Computed values

LiNd2HO3 (No. 71)
functional: DFT-r2SCAN
remark: 4f moments left out
total magnetic moment per atom: 0.00 μB/atom